Simulation summary

| Formula | System | Functional | Remark | Segregation energy relative to the film centre, negative if favourable [eV per Zn] |
|---|---|---|---|---|
| a free-standing (001) film of 6 cation layers cut from polar orthorhombic (Pca21) ZrO2 | polar axis c, 1×2 cell, with 2 × (OH⁻ added on the positive face and H⁺ added on the negative face), doped with 1 Zn for Zr and 1 O vacancy per 53 Å² cell, dopants in the outermost cation layer at the polarization's positive face | r²SCAN on r²SCAN+rVV10 geometries | the same calculation in r2SCAN+rVV10 missed its lab check; the doped film is only metastable; the doped film is only metastable with the dopants in the middle; includes a rearrangement of a face with the dopants in the middle | -0.302 |